{"formula": "SnCoAl2", "sg": "P6_3/mmc", "case": "cell parameters taken from Mg2CoSn", "xc": "r²SCAN", "total magnetic moment per atom [μB per atom]": 0.3}
{"formula": "Fe2NiBa2O6", "sg": "Cmce", "xc": "PBE+U", "total magnetic moment per atom [μB per atom]": 0.0}
{"formula": "InCoRe", "sg": "I4mm", "xc": "HSE", "total magnetic moment per atom [μB per atom]": 0.3}
{"formula": "CeCoSb2", "sg": "P4/nmm", "case": "+1.6% biaxial strain in the (110) plane, other dimensions held", "xc": "GGA-PBEsol", "total magnetic moment per atom [μB per atom]": 0.2}
{"formula": "Ni2Co2Ir", "sg": "C2/m", "xc": "vdW-DF2", "total magnetic moment per atom [μB per atom]": 1.0}
{"formula": "Fe2WTa3", "sg": "P4/mmm", "xc": "r²SCAN", "total magnetic moment per atom [μB per atom]": 0.3}
{"formula": "AlMnLa2O6", "sg": "R-3", "xc": "DFT-LDA", "total magnetic moment per atom [μB per atom]": 0.4}
{"formula": "Mn2CaCs2Te4", "sg": "C2/m", "case": "+2.4% equibiaxial strain in (010), other strain components zero", "xc": "r²SCAN", "total magnetic moment per atom [μB per atom]": 0.0}
{"formula": "Ni2Co5Si2Ge2", "sg": "P3m1", "xc": "GGA-PBEsol", "total magnetic moment per atom [μB per atom]": 0.0}
{"formula": "OsCuBa2O6", "sg": "I4/m", "case": "(001) biaxial strain, ε = -4.5%", "xc": "GGA-PBEsol", "total magnetic moment per atom [μB per atom]": 0.1}
{"formula": "RhNiCs2S4", "sg": "P2/c", "case": "ε_[010] = -1%, uniaxial", "xc": "GGA-PBEsol", "total magnetic moment per atom [μB per atom]": 0.1}
{"formula": "TmNaSe2", "sg": "R-3m", "xc": "DFT-LDA", "total magnetic moment per atom [μB per atom]": 0.4}